DFT results

We ran DFT-PBEsol on the (110) surface of ScZrCu2 (space group P4/mmm) (6.8 Å film) and found that its DOS near E_F (about ±0.2 eV) is 1.141 states/eV per atom.